First-principles data

We ran r2SCAN + spin-orbit coupling on Be2TlRbF6 (Imma, #74) and found that its hole-band spin splitting is 0.00 meV, its spin-splitting coefficient α_VB is 0.00 eV Å, its conduction-band spin splitting is 0.00 meV and its conduction-band spin-splitting constant α is 0.00 eV Å.

When RbCs4Cl5 (Immm, #71) is calculated with r2SCAN + spin-orbit coupling, the hole-band spin splitting is 0.00 meV, the spin-splitting coefficient α_VB is 0.00 eV Å, the conduction-band spin splitting is 0.00 meV and the conduction-band spin-splitting constant α is 0.00 eV Å.

When Ag2HfTe3 (C2/m) is calculated with r2SCAN + spin-orbit coupling, the hole-band spin splitting is 0.00 meV, the spin-splitting coefficient α_VB is 0.00 eV Å, the conduction-band spin splitting is 0.00 meV and the conduction-band spin-splitting constant α is 0.00 eV Å.

We ran r2SCAN + spin-orbit coupling on Mg5CaSb4 (P-3m1, #164) and found that its hole-band spin splitting is 0.00 meV, its spin-splitting coefficient α_VB is 0.00 eV Å, its conduction-band spin splitting is 0.00 meV and its conduction-band spin-splitting constant α is 0.00 eV Å.

When zircon-type YAsO4 (I41/amd) is calculated with r2SCAN + spin-orbit coupling, the hole-band spin splitting is 0.00 meV, the spin-splitting coefficient α_VB is 0.00 eV Å, the conduction-band spin splitting is 0.00 meV and the conduction-band spin-splitting constant α is 0.00 eV Å.

We ran r2SCAN + spin-orbit coupling on C11H19NO (P21) and found that its hole-band spin splitting is 1 meV and its conduction-band spin splitting is 0.00 meV.

We ran r2SCAN + spin-orbit coupling on Cd2MgBr6 (C2/m, #12) and found that its hole-band spin splitting is 0.00 meV, its spin-splitting coefficient α_VB is 0.00 eV Å, its conduction-band spin splitting is 0.00 meV and its conduction-band spin-splitting constant α is 0.00 eV Å.

When CsCl2F (P4/mmm, #123) is calculated with r2SCAN + spin-orbit coupling, the hole-band spin splitting is 0.00 meV, the spin-splitting coefficient α_VB is 0.00 eV Å, the conduction-band spin splitting is 0.00 meV and the conduction-band spin-splitting constant α is 0.00 eV Å.